Simulation summary

BEEF-vdW on rescaled rev-vdW-DF2 geometries run on single Ga_Si defect 1.4 Å beneath the Si-terminated NiSi2(111) surface (remark: the same calculation in rev-vdW-DF2 missed its lab check on pure metals) finished: substitution energy (Ga taken from gaseous GaH3 minus 3/2 H2, Si returned to solid Si) = -1.30 eV, segregation energy (from the like site 4.6 Å deep, negative if this site is favored) = 0.26 eV
BEEF-vdW on rescaled rev-vdW-DF2 geometries run on single boron solute atom on a substitutional site 4.4 Å below the (110) surface of molybdenum (remark: the same calculation in rev-vdW-DF2 missed its lab check on pure metals) finished: substitution energy (B taken from gaseous BH3 minus 3/2 H2, Mo returned to solid Mo) = 1.04 eV
BEEF-vdW on rescaled rev-vdW-DF2 geometries run on Ge in place of one Si atom 4.5 Å below the Mo/Si-terminated tetragonal MoSi2(110) surface (remark: the same calculation in rev-vdW-DF2 missed its lab check on pure metals) finished: substitution energy (Ge taken from solid Ge, Si returned to solid Si) = 0.74 eV
rev-vdW-DF2 run on one O atom filling a single Rh vacancy 4.3 Å beneath the Al/Rh-terminated (110) facet of RhAl, optimized geometry has O off its nominal site (remark: this method missed its lab check on pure metals; run without spin, though it may be magnetic) finished: substitution energy (O taken from gaseous H2O minus H2, Rh returned to solid Rh) = 2.69 eV
rev-vdW-DF2 run on single ruthenium solute atom on a substitutional site 1.8 Å below the (100) surface of rhodium (remark: this method missed its lab check on pure metals) finished: substitution energy (Ru taken from solid Ru, Rh returned to solid Rh) = -0.07 eV, segregation energy (from the like site 3.7 Å deep, negative if this site is favored) = -0.13 eV
rev-vdW-DF2 run on N substituting for one Ni atom at a depth of 4.0 Å in Ni/Si-terminated NiSi(111), lattice parameters b < a < c, N moves off the lattice site on relaxation (remark: this method missed its lab check on pure metals) finished: substitution energy (N taken from gaseous NH3 minus 3/2 H2, Ni returned to ferromagnetic solid Ni) = 2.29 eV
r²SCAN+rVV10 on rescaled rev-vdW-DF2 geometries run on Cu in place of one Ni atom 0.7 Å below the Ni-terminated δ-Ni2Si(100) surface, axes b < a < c (remark: the same calculation in rev-vdW-DF2 missed its lab check on pure metals; the clean slab may be magnetic) finished: substitution energy (Cu taken from solid Cu, Ni returned to ferromagnetic solid Ni) = 0.39 eV
RPBE on rescaled rev-vdW-DF2 geometries run on Ru/Si-terminated RuSi(110) (CsCl structure) with one Si atom at a depth of 2.1 Å replaced by Cu (remark: the same calculation in rev-vdW-DF2 missed its lab check on pure metals) finished: substitution energy (Cu taken from solid Cu, Si returned to solid Si) = 1.59 eV, segregation energy (from the like site 4.2 Å deep, negative if this site is favored) = 0.20 eV
r²SCAN+rVV10 on rescaled rev-vdW-DF2 geometries run on Ir(100) with one top-layer Ir atom replaced by Ga (remark: the same calculation in rev-vdW-DF2 missed its lab check on pure metals; the real surface reconstructs, unlike this one) finished: substitution energy (Ga taken from gaseous GaH3 minus 3/2 H2, Ir returned to solid Ir) = -3.02 eV, segregation energy (from the like site 3.8 Å deep, negative if this site is favored) = -1.09 eV
BEEF-vdW on rescaled rev-vdW-DF2 geometries run on Ru(10-15) (stepped surface) with P on one top-plane Ru site (remark: the same calculation in rev-vdW-DF2 missed its lab check on pure metals) finished: substitution energy (P taken from gaseous PH3 minus 3/2 H2, Ru returned to solid Ru) = -2.44 eV, segregation energy (from the like site 3.9 Å deep, negative if this site is favored) = -2.76 eV
r²SCAN+rVV10 on rescaled rev-vdW-DF2 geometries run on one Zr atom filling a single Ni vacancy 4.2 Å beneath the Al/Ni-terminated (110) facet of NiAl (remark: the same calculation in rev-vdW-DF2 missed its lab check on pure metals) finished: substitution energy (Zr taken from solid Zr, Ni returned to ferromagnetic solid Ni) = 2.80 eV
BEEF-vdW on rescaled rev-vdW-DF2 geometries run on single nitrogen solute atom on a substitutional site 2.4 Å below the (111) surface of aluminum, optimized geometry has N off its nominal site (remark: the same calculation in rev-vdW-DF2 missed its lab check on pure metals; metastable, as a structure with a displaced host atom lies lower) finished: substitution energy (N taken from gaseous NH3 minus 3/2 H2, Al returned to solid Al) = 1.19 eV, segregation energy (from the like site 4.7 Å deep, negative if this site is favored) = -0.02 eV
r²SCAN+rVV10 on rescaled rev-vdW-DF2 geometries run on single Sc_Si defect 4.5 Å beneath the Si-terminated CoSi2(111) surface (remark: the same calculation in rev-vdW-DF2 missed its lab check on pure metals; the thin clean slab is slightly more stable with its upper planes slid) finished: substitution energy (Sc taken from solid Sc, Si returned to solid Si) = 0.67 eV, segregation energy (from the like site 6.1 Å deep, negative if this site is favored) = 0.03 eV
r²SCAN+rVV10 on rescaled rev-vdW-DF2 geometries run on Hf replacing one Rh atom at a depth of 0.8 Å in Si-terminated RhSi(011) (MnP structure), axes chosen so that b < a < c (remark: the same calculation in rev-vdW-DF2 missed its lab check on pure metals; metastable, as a structure with a displaced host atom lies lower) finished: substitution energy (Hf taken from solid Hf, Rh returned to solid Rh) = 1.41 eV, segregation energy (from the like site 3.3 Å deep, negative if this site is favored) = 0.19 eV
RPBE on rescaled rev-vdW-DF2 geometries run on Mo in place of one Ti atom 4.2 Å below the TiN(100) surface (remark: the same calculation in rev-vdW-DF2 missed its lab check on pure metals) finished: substitution energy (Mo taken from solid Mo, Ti returned to solid Ti) = 3.07 eV
RPBE on rescaled rev-vdW-DF2 geometries run on F in place of one Si atom in the top plane of the Si/Ti-terminated TiSi(210) surface, axes b < c < a, F relaxes off the site (remark: the same calculation in rev-vdW-DF2 missed its lab check on pure metals) finished: substitution energy (F taken from gaseous HF minus ½ H2, Si returned to solid Si) = 0.02 eV, segregation energy (from the like site 5.0 Å deep, negative if this site is favored) = -1.75 eV
RPBE on rescaled rev-vdW-DF2 geometries run on one zinc atom replacing titanium at a lattice site 4.2 Å below the terminating aluminum layer of the gamma-phase TiAl (110) surface, Miller indices refer to the four-atom cell (remark: the same calculation in rev-vdW-DF2 missed its lab check on pure metals) finished: substitution energy (Zn taken from solid Zn, Ti returned to solid Ti) = 0.37 eV
RPBE on r²SCAN geometries run on substitutional Be on the Ti site in amorphous Ti42C17N41, sample mean, one value per site (remark: not checked against measurements; a learned potential made the glass) finished: substitution energy (against bulk Be and bulk Ti) = 1.80 eV
rev-vdW-DF2 run on Si-terminated tetragonal WSi2(112) with one W atom 5.1 Å below the surface replaced by Br (remark: this method missed its lab check on pure metals; metastable, as a structure with a displaced host atom lies lower) finished: substitution energy (Br taken from gaseous HBr minus ½ H2, W returned to solid W) = 6.57 eV
rev-vdW-DF2 run on substitutional Si at a top-layer Al site of the Al/Co-terminated CoAl(110) surface (remark: this method missed its lab check on pure metals) finished: substitution energy (Si taken from solid Si, Al returned to solid Al) = -0.31 eV, segregation energy (from the like site 4.1 Å deep, negative if this site is favored) = -0.23 eV
rev-vdW-DF2 run on substitutional Ti at a top-layer Al site of the Al-terminated Al3Ta(110) surface (remark: this method missed its lab check on pure metals) finished: substitution energy (Ti taken from solid Ti, Al returned to solid Al) = 1.16 eV, segregation energy (from the like site 5.3 Å deep, negative if this site is favored) = 0.55 eV
rev-vdW-DF2 run on Zr substituting for one Al atom at a depth of 2.2 Å in Al/Ir-terminated IrAl(110) (remark: this method missed its lab check on pure metals) finished: substitution energy (Zr taken from solid Zr, Al returned to solid Al) = 0.28 eV, segregation energy (from the like site 4.4 Å deep, negative if this site is favored) = -0.35 eV
BEEF-vdW on rescaled rev-vdW-DF2 geometries run on Ru_Ta in TaSi2(10-12) (Si-terminated, site depth 4.2 Å) (remark: the same calculation in rev-vdW-DF2 missed its lab check on pure metals) finished: substitution energy (Ru taken from solid Ru, Ta returned to solid Ta) = 0.65 eV
rev-vdW-DF2 run on C substituting for one Cu atom at a depth of 3.5 Å in Al-terminated θ-CuAl2(001), optimized geometry has C off its nominal site (remark: this method missed its lab check on pure metals) finished: substitution energy (C taken from gaseous CH4 minus 2 H2, Cu returned to solid Cu) = 3.43 eV
BEEF-vdW on rescaled rev-vdW-DF2 geometries run on single germanium solute atom on a substitutional site 1.2 Å below the (110) surface of copper (remark: the same calculation in rev-vdW-DF2 missed its lab check on pure metals) finished: substitution energy (Ge taken from solid Ge, Cu returned to solid Cu) = -0.10 eV, segregation energy (from the like site 3.7 Å deep, negative if this site is favored) = -0.18 eV
r²SCAN+rVV10 on rescaled rev-vdW-DF2 geometries run on Cu substituting for one Co atom at a depth of 0.9 Å in Co/Si-terminated CoSi(100) (remark: the same calculation in rev-vdW-DF2 missed its lab check on pure metals; the slab may have a lower magnetic state; the clean slab may be magnetic) finished: substitution energy (Cu taken from solid Cu, Co returned to ferromagnetic solid Co) = 0.73 eV
RPBE on r²SCAN geometries run on Ru on W's site in amorphous W39Si23N38, mean over sites (remark: not checked against measurements; a learned potential made the glass) finished: substitution energy (against bulk Ru and bulk W) = -0.22 eV
BEEF-vdW on rescaled rev-vdW-DF2 geometries run on Cu in place of one Co atom 4.0 Å below the ferromagnetic Co(0001) surface (remark: the same calculation in rev-vdW-DF2 missed its lab check on pure metals) finished: substitution energy (Cu taken from solid Cu, Co returned to ferromagnetic solid Co) = 0.47 eV